Simulation summary

Task: estimate the DFT (r2SCAN) result for In2Al5As5P2 in R3m.
Answer: volume per atom 23.7 Å^3/atom

Task: estimate the DFT-PBEsol result for indium nitride in F-43m (uniaxially strained by -1% along [110]).
Answer: calculated bandgap 0.00 eV
Measurements on unstrained InN (zincblende, F-43m) find a band gap of 0.61 eV (direct).

Q: What does PBE0 give for NaIrTe2 in P63/mmc (+1.5% biaxial strain in the (0001) plane)?
A: The calculated direct band gap is 1.780 eV, the energy difference ΔE with respect to the unstrained lattice is 5.036 meV atom⁻¹ and the average in-plane stress (tensile positive) is 2.053 GPa.

Q: What does optB88-vdW give for SrPdAg in P-6m2?
A: The density of states N(E) averaged over approximately EF ± 0.2 eV is 0.331 states/eV per atom and the Fermi velocity averaged over the Fermi surface is 8.066 10⁵ m/s.